First-principles data

When Au5InF8 (I-4, no. 82) (on the lattice of Ag5InF8) is calculated with HISS (remark: doubtful), the calculated lowest direct band-gap energy E_dir is 0.692 eV.